When an unsupported 1.29-nm-thick nanosheet with (001) faces, made of Pt2 Si1 (I4/mmm, no. 139) (9 atomic layers thick, Si-terminated top and bottom, current in the [010] direction at 300 K) is calculated with RPBE on rescaled r2SCAN geometries (remark: not checked against measurements), the ballistic conductance per width is 6.34 G₀/nm, the ballistic conductance per cross-sectional area is 0.376 ×10¹⁵ S/m², the ratio to the bulk's ballistic conductance per area is 0.770 and the ratio to the bulk's conductivity (at the same constant relaxation time) is 0.517.